Computed values

We ran SevenNet-0 (machine-learned potential) on PbCdSSe (C2/m) and found that its wavenumber of the lowest-lying optical phonon at the Brillouin zone centre (negative if imaginary) is 17.38 cm-1.
We ran HSE06 on CsO₄Br (F4̄3m) and found that its wavenumber of the lowest-lying optical phonon at the Brillouin zone centre (negative if imaginary) is -55.53 cm-1.